Calculated properties

- triclinic CuK₅O₄ (#2): r2SCAN+U calculated bandgap energy 1.0 eV